Calculated properties

Task: estimate the GGA-PBE result for L12 Rh3Ta.
Answer: ΔHf -0.6 eV atom⁻¹

Task: estimate the GGA-PBE result for monoclinic ordered Sn0.5Ge0.5O2 in P2_1/c, #14 (biaxially strained by +0.75% in the (100) plane).
Answer: cell volume per atom 11 Å^3/atom

Task: estimate the WC result for trigonal Rh3Si2 in P-3m1, #164 (biaxially strained by +1% in the (0001) plane).
Answer: calculated band gap Eg 0.0 eV

Q: What does GGA-PBEsol give for monoclinic Al2Ga3InN6 in Cm, #8 (biaxially strained by +1% in the (001) plane)?
A: The ΔE vs. the undeformed cell is 2.721 meV per atom and the ⟨σ∥⟩ (tension positive) is 3.815 GPa.

Task: estimate the MACE-MPA-0 (machine-learned potential) result for cubic ordered ZnTe0.25Se0.75 in P-43m, #215.
Answer: cell volume per atom 25 Å^3/atom

Task: estimate the DFT-LDA result for rhombohedral Cd2AsCl in R3m, #160.
Answer: cell volume per atom 27 Å^3/atom

Task: estimate the RPBE+D3 result for Al4P3As in Cm.
Answer: harmonic mean of the directional hole effective masses 0.328 m0

Task: estimate the r2SCAN meta-GGA result for Hf2Zr3O10 in C2/m (+1.5% shear strain between [001] and [010]).
Answer: electron effective mass m* 0.94 m0

Q: What does GGA-PBEsol give for monoclinic ThCN in C2/m, #12 (biaxially strained by -1% in the (100) plane)?
A: The lowest Γ-point phonon frequency excluding acoustic modes (imaginary reported as negative) is 93.08 cm⁻¹, the relative permittivity εr (electronic contribution, averaged over directions) is 7.595 and the direction-averaged n(0) is 2.756.

Q: What does PET-OMat-S (machine-learned potential) give for tetragonal InCsCl4 in P4_2/nmc, #137 (biaxially strained by -2.25% in the (001) plane)?
A: The cell volume per atom is 40 Å^3/atom.

Task: estimate the GGA-PBEsol result for monoclinic PdIr2TiSi4 in Pm, #6 (at the lattice parameters of TiIr2NiSi4).
Answer: DOS within ~0.2 eV of EF 0.402 states/eV per atom

Q: What does GGA-PBEsol give for tetragonal ordered Ta0.5Nb0.5Ru3 in P4/mmm, #123 (uniaxially strained by +0.75% along [100]) (remark: doubtful)?
A: The ΔE vs. the undeformed cell is 0.451 meV per atom.

Q: What does GGA-PBEsol give for rhombohedral Co3Ag2 in R-3m, #166?
A: The ΔHf is 0.3 eV atom⁻¹.

Task: estimate the PET-OMAD-S (machine-learned potential) result for GeTi2SnS6 in P4/mmm (remark: without LO-TO splitting).
Answer: highest optical phonon frequency at Γ 428 cm⁻¹

Task: estimate the CHGNet 0.3.0 (machine-learned potential) result for wurtzite gallium monophosphide in P6_3mc, #186 (uniaxially strained by +2.4% along [11-20]).
Answer: ΔE vs. the undeformed cell 1.884 meV per atom and stress along the uniaxial loading direction (positive for tension) 1.229 GPa

Task: estimate the SevenNet-0 (machine-learned potential) result for tetragonal Al2NiTi in I4/mmm, #139.
Answer: lowest Γ-point phonon frequency excluding acoustic modes (imaginary reported as negative) -93.04 cm⁻¹